{"compound": "MAX-phase CGaTi₂", "system": "Ag substitutional on Ti, substitution level 1/16", "method": "MS1", "density of electronic states g(E) within roughly 0.4 eV on either side of the Fermi level [states/eV per atom]": 0.461}